tetragonal RuSe (space group #129) / r2SCAN+rVV10 / strain ε of the layer when freed from the bulk: -0.3 % / bulk layer spacing d: 5.25 Å / shortest interlayer contact: 3.75 Å
orthorhombic TiRhAs (space group #62), neutral Vac$_\text{Ti}$ center, Ti-rich / r2SCAN / defect formation energy: 2.70 eV
(101)-oriented tetragonal YSc$_{2}$AlC surface (space group #123), ScAlC-terminated, with YSc beneath / r2SCAN / E$_{vac}$ − E$_{F}$: 3.81 eV
orthorhombic Al$_{4}$CO$_{4}$ (space group #36), Vac$_\text{O}$ center, site 4a at 0 0.2 0.84, in the growth that favours it most / r2SCAN with HSE06 band edges / defect formation energy with E$_{F}$ halfway between the VBM and CBM: 1.41 eV